According to LAK on r2SCAN geometries, an O atom (bonded to 2 In and 2 Ga; 3.50 Å from the defect) at an O vacancy (charge 0; the missing O was bonded to 2 In, 1 Ga and 1 Zn; nearest metals In at 1.9 Å, In at 2.2 Å, Ga at 2.4 Å, Zn at 3.0 Å and Zn at 3.4 Å) in a-InGaZnO (In:Ga:Zn = 2:1:3) (remark: such values missed their lab check; a learned potential made the glass; includes a lasting rearrangement of the glass; the sign means little, as η is near 1) has a C_Q(¹⁷O) of 1.42 MHz.

According to ωB97M-V//ωB97X-D3(BJ), gaseous WO2(OH)2 (name: dihydroxodioxotungsten) has a ΔE for cation relaxation from the neutral equilibrium structure of -0.57 eV.

At the rev-vdW-DF2 level, Mo(HF)NF2(ads) on β-Mo2N(001) (Mo/N-term.) (remark: this method missed its lab check) shows a formation energy (reference phases: Mo(s), HF(g), NH3(g), H2(g)) of -2.88 eV.

At the r2SCAN-D4//ωB97X-D3(BJ) level, the gas-phase dissociative ionization e⁻ + CuH(dmap) → CuH⁺ + dmap + 2 e⁻ (dmap: 1-dimethylamino-2-propoxo) (remark: not checked against measurements) shows a minimum energy thermochemically required for the reaction at 0 K of 12.23 eV.

According to RPBE//rev-vdW-DF2, the decomposition of surface-bound CH3N(C)CH3 to surface-bound CH3N(C)CH2 and hydrogen adatom on Rh(111) has an intrinsic activation energy of the surface step, from the adsorbed reactant of 1.39 eV.

According to DFT (PBEsol), the band of the symmetric Si-C stretch of CH3 bonded to Si (one mode per cell) at the reacting site after the step O-H* + SiMe3(NMe2) → O-SiMe3* + HNMe2 on hydroxyl-terminated monoclinic HfO2(-111) with 2.3 terminal and 2.3 bridged OH per nm² (1.3 nm² cell) (remark: the product may have lower forms) has an avg. bond length (stretching bonds) of 1.871 Å.

At the LAK level, BiPdTe (P213) (r2SCAN structure) (remark: without dispersion, so weakly bound layers or chains may lie too far apart) shows a Fermi velocity averaged over the Fermi surface of 5.20 ×10⁵ m/s.

At the ωB97M-V/SMD//B3LYP-D4 level, Ge-O bond breaking by F⁻(aq) in GeO2 modeled as a Ge(OGeH3)(OH)2-OGeH3 cluster (3 further explicit waters, etchant at 1 mol/L, an alternative to the lowest path found, associative path) (remark: this method missed its lab check) shows a Gibbs free energy of activation ΔG‡ at 25 °C for the greatest climb from the reactants or any previously reached minimum of 74.0 kJ/mol.

At the HSE06-D3(BJ)//r2SCAN+rVV10 level, the reaction PH3(g) → PH2* + H* (dissociative adsorption) at the two atoms of one dimer (bare Si and bare Si) on clean Si(001)-(2×1) surface with a nearby Sn atom in the nearest equivalent top site without a bond to the reaction site (2.36 nm² cell) (remark: r2SCAN+rVV10 missed its lab check on barriers) shows a saddle-point energy relative to the separated reactants of -0.59 eV and a reverse reaction barrier of 1.79 eV.

At the binary-encounter-Bethe (BEB) theory on Hartree-Fock orbitals with an ωB97M-V threshold level, gaseous As2H4 (name: diarsane) (remark: not checked against measurements) shows a total ionisation cross section σ_ion for 10 eV electrons of 0.265 Å², a total ionisation cross section σ_ion for 12 eV electrons of 0.869 Å², a total ionisation cross section σ_ion for 15 eV electrons of 2.58 Å², a total ionisation cross section σ_ion for 20 eV electrons of 5.13 Å², a total ionisation cross section σ_ion for 30 eV electrons of 8.09 Å² and a total ionisation cross section σ_ion for 50 eV electrons of 9.74 Å².

According to HSE06 on r2SCAN+rVV10 geometries, vacancy-compensated antipolar Pbca-HfO2 (6.25 cation% Al, 6.25 cation% Y, 3.12% of O sites vacant) (stress-free, one quasi-random Hf28Al2Y2O62 cell) (remark: not checked against measurements; the polar phase is strongly distorted) has a top of the occupied states relative to that of the polar Pca2_1 phase, anion-aligned of -0.08 eV and an E_CBM − E_CBM(polar Pca21 phase), aligned at the anions of -0.15 eV.

At the HSE06 hybrid DFT level, an O atom (bonded to 3 Al at 1.79 to 1.86 Å; 1.2 Å into the amorphous Al2O3 from the interface) in a stack of amorphous Al2O3 on an amorphous InGa3Zn2O8 substrate (remark: one small model of the interface) shows an IAO partial charge on O in the ground state of -0.91 e.